DFT results

With r²SCAN+rVV10, we obtain for In2Ga3AlAs6 [P21] an E_f of -0.43 eV atom⁻¹.
With r²SCAN, we obtain for Lu2Pd2Pb [P4/mbm] an E_f of -0.86 eV atom⁻¹.
Calculations on BaCu2O4 [P4/mnc] with r²SCAN yield an E_f of -1.39 eV atom⁻¹.
Calculations on Zr8Pb3C7 [R-3m] with r²SCAN yield an E_f of -0.83 eV atom⁻¹.
Calculations on olivine-type Ca2SiSe4 with HSEsol yield an E_f of -1.51 eV atom⁻¹.
With HSE06, we obtain for aluminum arsenide [Pbca] an E_f of -0.54 eV atom⁻¹. Experimentally, AlAs (F-43m) has a formation enthalpy of -27.8 kcal/mol (298 K).
Calculations on CdZnGa4Se4S4 [P-42m] with r²SCAN yield an E_f of -0.79 eV atom⁻¹.
Calculations on barium aluminum niobate [P63/mmc] with r²SCAN yield an E_f of -3.21 eV atom⁻¹.
With r²SCAN+rVV10, we obtain for Tl2SrCdF6 [Pmma] an E_f of -2.78 eV atom⁻¹.
With r²SCAN+rVV10, we obtain for CsNbSe2 [P63/mmc] an E_f of -1.14 eV atom⁻¹.
With r²SCAN, we obtain for Zr2Si3Te [Cmcm] an E_f of -0.78 eV atom⁻¹.
Calculations on MnAl5F18 [P-1] with r²SCAN0 yield an E_f of -3.80 eV atom⁻¹.
With r²SCAN, we obtain for Li2NbF6 [P-31m] an E_f of -3.26 eV atom⁻¹.
With r²SCAN, we obtain for Ba7Ru8Ga24 [P4/mmm] an E_f of -0.49 eV atom⁻¹.
With r²SCAN, we obtain for TaRh5Bi2 [I4/mmm] an E_f of -0.26 eV atom⁻¹.
Calculations on NiHfF7 [P212121] with r²SCAN+rVV10 yield an E_f of -3.11 eV atom⁻¹.